| formula | symmetry | system | theory | remark | result | experiment |
|---|---|---|---|---|---|---|
| orthorhombic In₂BiTe | Cmcm, No. 63 | - | r2SCAN+D4 | - | volume 33 Å³/atom | - |
| tetragonal Ti₂Nb₃N₅ (110) surface | I4/mmm, No. 139 | 4.3 Å thick film | HSEsol | - | work function 2.6 eV | - |
| monoclinic ZrHgS₂ (100) surface | C2/c, No. 15 | 15.5 Å thick film | BLYP | - | theoretical band gap 0.0 eV | - |
| CsSrSbBr6 | P312 | neutral Br vacancy, 27-atom cell | RS-DDH | - | theoretical widest gap near the Fermi level 3.089 eV; theoretical gap between filled and empty levels 3.089 eV; net spin moment of the cell 1 μB; largest spin moment on one atom 0.574 μB | - |
| orthorhombic TaNbMoP₃ | Amm2, No. 38 | - | HSE06 | - | density of states within about 0.4 eV of the Fermi level 0.225 states/eV per atom | - |
| MnCo4Pd | P2/m | - | r2SCAN | without LO-TO splitting | top optical phonon 307 cm-1 | - |
| AuBi | - | (10-10) film, about 12 Å thick, with Sn for the outermost Bi | PBEsol | - | density of states within about 0.2 eV of the Fermi level 0.378 states/eV per atom | - |
| Hf2Ti4NbN7 | I4mm | Zr substituting for Ti (site 4 of 4), 25% Zr | r2SCAN+SOC | - | density of states within about 0.4 eV of the Fermi level 0.401 states/eV per atom | - |
| monoclinic Mg₃Rh₂Zn₄ | C2/m, No. 12 | - | optB88-vdW | - | density of states within about 0.2 eV of the Fermi level 0.336 states/eV per atom | - |
| Sr3Nb2O7 | I4/mmm | neutral Nb interstitial, 24-atom cell, from the pure elements | BEEF-vdW | doubtful: it includes the strain energy of another functional's geometry | defect formation energy 10.0 eV | - |
| monoclinic Ge₄Si₁₁C | Cm, No. 8 | neutral silicon vacancy defect (site 3 of 11), relative to the pure elements, supercell of 32 atoms | r2SCAN | doubtful: it includes the strain energy of another functional's geometry | defect formation energy 1.9 eV | - |
| hexagonal CdSe | - | beryllium substitutional on cadmium, dopant: Be, 25% | HSE06 | - | theoretical widest gap near the Fermi level 1.821 eV; theoretical gap between filled and empty levels 1.821 eV | undoped CdSe (hexagonal, P63mc): band gap = 1.74 eV |
| tetragonal ordered Mg₀.₅Zn₀.₅SiP₂ | I4̄, No. 82 | - | DD-PBE0 | - | theoretical widest gap near the Fermi level 1.947 eV; theoretical gap between filled and empty levels 1.947 eV | - |
| IrRhCoCu | P3m1 | (11-20) surface, 6.6 Å film | PBEsol | - | net moment 0.7 μB/atom | - |
| tetragonal Zr₂Si | I4/mcm, No. 140 | aluminum substitutional on zirconium, 1-in-16 replacement | HSE06 | - | substitution energy 1.5 eV | - |
| α-AgGaO₂ | - | chromium substitutional on gallium, dopant: Cr, 14.3% | r2SCAN | - | net spin moment of the cell 3.001 μB | - |
| trigonal Nb₄CoPtAl₆ | P3̄m1, No. 164 | - | MS-PBEl | - | theoretical band gap 0.0 eV | - |
| cubic ZrIr₂Zn | Fm3̄m, No. 225 | - | HSE06 | - | theoretical band gap 0.0 eV | - |
| P | - | tellurium substitutional in a sheet, 1-in-48 replacement | PBEsol+D3(BJ) | doubtful | work function 4.4 eV | - |
| hexagonal ordered Ga₀.₇₅Al₀.₂₅Se | P6₃mc, No. 186 | neutral selenium vacancy defect (site 3 of 4), 48-atom supercell | LDA | - | theoretical widest gap near the Fermi level 0.373 eV; theoretical gap between filled and empty levels 0.373 eV | - |
| hexagonal WMo₂VTe₈ | P6̄m2, No. 187 | neutral interstitial hydrogen, 36-atom supercell | TM | doubtful: the moment doesn't fit the electron count, so bands are partly filled on this k-mesh | net spin moment of the cell 1.73 μB; largest spin moment on one atom 0.569 μB | - |
| IrNi5Zn4 | P4/mmm | (101) surface, 7.8 Å film | HSE06 | - | theoretical band gap 0.0 eV | - |
| cubic Ba₂MgSeO₆ | Fm3̄m, No. 225 | neutral interstitial hydrogen, relative to the pure elements, supercell of 40 atoms | WC | doubtful: it includes the strain energy of another functional's geometry | defect formation energy -0.2 eV | - |
| cubic PtIn₂ (311) surface | Fm3̄m, No. 225 | 3.8 Å thick film | r2SCAN | - | density of states within about 0.2 eV of the Fermi level 0.706 states/eV per atom | - |